We ran r²SCAN on a neutral vacant oxygen site in Ba2Nb5O9 [P4/mmm] (O-rich conditions) and found that its E_form is 6.4 eV. We ran r²SCAN on a neutral vacant oxygen site in Ba8Cu8O19 [P1] (O-rich conditions) and found that its E_form is 0.8 eV. When a neutral vacant silver site in Ag2GaInSe4 [I-4] (Ag-rich conditions) is calculated with r²SCAN, the E_form is 0.7 eV. When a neutral vacant titanium site in Ca3O7Ti2 [Cmc2_1] (Ti-rich conditions) is calculated with r²SCAN, the E_form is 14.0 eV. When a neutral vacant platinum site in GePtSc [Pnma] (Pt-rich conditions) is calculated with r²SCAN, the E_form is 2.6 eV. We ran r²SCAN on a neutral O vacancy in Gd2Ru2O7 [Fd-3m] (O-rich) and found that its E_form is 4.1 eV. We ran r2SCAN+D4 on a neutral vacant tellurium site in BiTe3Tm [R3m] (Te-rich conditions) and found that its E_form is 2.0 eV. When a neutral vacant iron site in FePt2 [I4/mmm] (Fe-rich conditions) is calculated with r²SCAN, the E_form is 1.7 eV.